DFT results

Crystal & Symmetry & Method & Formation enthalpy [eV per atom] \\
\hline
C$_2$H$_{10}$Cl$_4$N$_2$Zn & P2$_1$2$_1$2$_1$, orthorhombic & r2SCAN+rVV10 & -0.66 \\
Ca$_6$CuIn$_5$ & Cmmm, orthorhombic & r2SCAN meta-GGA & -0.47 \\
CoPt$_{12}$Sn$_3$ & P4/mmm, tetragonal & r2SCAN meta-GGA & -0.32 \\
Ba$_4$Bi$_3$ScO$_{12}$ & Im$\bar{3}$m, cubic & r2SCAN meta-GGA & -2.29 \\